{"formula": "the reaction Ru(C6H6)(chd)* → Ru(chd)* + C6H6* on Ru(0001) precovered with 7.5 H per nm²", "case": "1.59 nm² cell, chd: 1,3-cyclohexadiene", "xc": "harmonic transition-state theory on optB88-vdW//rev-vdW-DF2", "remark": "the same calculation in rev-vdW-DF2 missed its lab check on clean surfaces' barriers; the path may rise further; only an estimate, as no saddle converged; may be too fast, as any rise to the separated fragments isn't counted", "lg(k_fwd/s⁻¹) at 200 °C": 3.2, "lg(k_fwd/s⁻¹) at 300 °C": 4.8, "lg(k_fwd/s⁻¹) at 400 °C": 5.9}